DFT results

- FeCo8S8 [Fm-3m]: HSE06 hybrid DFT DOS within ~0.4 eV of EF 0.346 states/eV per atom
- ZrCuGeAs [P4/nmm], (100) surface, 3.7 Å film: optPBE-vdW (remark: doubtful: it includes the strain energy of another functional's geometry) surface formation energy 1.3 J/m2
- BaAgF6 [#12]: HSE06 hybrid DFT DOS within ~0.2 eV of EF 0.263 states/eV per atom
- SrIrNiZn [#160], neutral point defect V_Sr, 32-atom cell: DFT (PBEsol) DOS within ~0.4 eV of EF 0.733 states/eV per atom